Simulation summary

Cd3SeS2 in Cmc21, temperature: 600, bands: hse06, carriers: electrons, doping: 19
functional: perturbation theory (r2SCAN)
ε$_{inf}$ specified in the AMSET settings: 5.7

ZrCuKS$_3$ in Cmcm, No. 63
functional: perturbation theory (r2SCAN)
ε$_{inf}$ specified in the AMSET settings: 7.1

GaLa$_3$Te$_6$ in Cmc2$_1$, No. 36
functional: perturbation theory (r2SCAN)
ε$_{inf}$ specified in the AMSET settings: 8.5

ZnMg$_2$As$_2$ in P3m1, No. 156, temperature: 900, bands: hse06, carriers: holes, doping: 19
functional: perturbation theory (r2SCAN)
ε$_{inf}$ specified in the AMSET settings: 10.8

Bi2Se2S in Pnma
functional: perturbation theory (r2SCAN)
ε$_{inf}$ specified in the AMSET settings: 14.2

Li$_2$SiSe$_3$ in Cc, No. 9
functional: perturbation theory (r2SCAN)
ε$_{inf}$ specified in the AMSET settings: 4.7

InCuSiS$_4$ in I-4, No. 82
functional: perturbation theory (r2SCAN)
ε$_{inf}$ specified in the AMSET settings: 6.3

Bi$_2$OS$_2$ in C2/m, No. 12
functional: perturbation theory (r2SCAN)
ε$_{inf}$ specified in the AMSET settings: 8.4

indium sulfide in R-3c, No. 167
functional: perturbation theory (r2SCAN)
ε$_{inf}$ specified in the AMSET settings: 7.8

YSb$_3$S$_6$ in P2$_1$/m, No. 11
functional: perturbation theory (r2SCAN)
ε$_{inf}$ specified in the AMSET settings: 9.0

HgMg$_2$S$_3$ in Cmc2$_1$, No. 36, temperature: 600, bands: hse06, carriers: electrons, doping: 19
functional: perturbation theory (r2SCAN)
ε$_{inf}$ specified in the AMSET settings: 4.8

CuLa$_3$O$_6$ in P2/m, No. 10
functional: perturbation theory (r2SCAN+U)
ε$_{inf}$ specified in the AMSET settings: 5.4